First-principles data

Crystal & Symmetry & System & Functional & Result \\
\hline
wolframite-type MgWO$_{4}$ & P2/c & -1% biaxial strain in the (001) plane & DFT (PBEsol) & lowest ω$_{opt}$(Γ) (< 0 if imaginary) 98.65 cm-1 \\
Cd8S5Te3 & P3m1 & - & PET-MAD-S 1.6 (machine-learned potential) & lowest ω$_{opt}$(Γ) (< 0 if imaginary) 16.95 cm-1; average κ$_{L}$ at 300 K 3.061 W/m·K; in-plane (⊥ c) lattice thermal conductivity at 300 K 3.564 W/m·K; κ$_{L}$,c(300 K) 2.055 W/m·K; average lattice thermal conductivity of the isotopically pure crystal at 300 K 3.124 W/m·K \\